First-principles data

With r²SCAN+rVV10, we obtain for Si(100)-(2×1):H,OH (one OH and one H per dimer, every OH on the same side of the row) after substituting F for 2.5 OH per nm² (1.18 nm² surface cell) (remark: this method missed its lab check on level shifts) a shift of the vacuum level from the unmodified surface, relative to the potential deep in the slab of 0.75 eV.
With r²SCAN+rVV10, we obtain for the surface obtained by adsorbing 5.4 HF per nm² on bare a-Al₂O₃ (1.11 nm² surface cell) (remark: a rebuilt layer, which a real surface needn't reach; one patch of a glass that a learned potential made; the slab may be too thin) a shift of the vacuum level from the unmodified surface, relative to the potential deep in the slab of -0.91 eV.
Calculations on initially clean amorphous HfO₂ with 10.0 O atoms per nm² each replaced by 2 F (1.20 nm² surface cell) with rev-vdW-DF2//r²SCAN+rVV10 (remark: a rebuilt layer, which a real surface needn't reach; one patch of a glass that a learned potential made; the slab may be too thin) yield a shift of the vacuum level from the unmodified surface, relative to the potential deep in the slab of 1.71 eV.